Crystal, Symmetry, Theory, G-modulus [GPa], Elastic modulus [GPa]
InAgZr, No. 216, DFT-r2SCAN, 45.9, 120
Cu5Te4, No. 99, DFT-r2SCAN, 19, 50
SnGa3LiP4, No. 160, r2SCAN+rVV10, 31, 79
SrZn2Al2Ge2, P-3m1, DFT-r2SCAN, 36, 89
C49 HfSi2, Cmcm, r2SCAN+D4, 105, 251
dichromium carbide, No. 60, DFT-r2SCAN, 109, 260
(PH4)Cl·3HF, No. 146, r2SCAN+rVV10, 3, 8
GaO, P63/mmc, DFT-r2SCAN, 45, 112